Task: estimate the r²SCAN+rVV10 result for Y2CoSn3 (space group Cm, #8).
Answer: cell volume per atom 23 Å3/atom

Task: estimate the DFT-HSE06 result for Hf2WN3 (space group I4/mmm).
Answer: enthalpy of formation -1.1 eV per atom

Task: estimate the HSEsol result for AuMg4 (space group I4/mmm, #139) (remark: doubtful: it relaxed to a cell whose proportions differ from the given one's by over 8%).
Answer: cell volume per atom 20 Å3/atom

Q: What does DFT (LDA) give for VMo2NbC4 (space group Cmmm, #65)?
A: The density of states N(E) averaged over approximately E_F ± 0.2 eV is 0.527 states/eV per atom.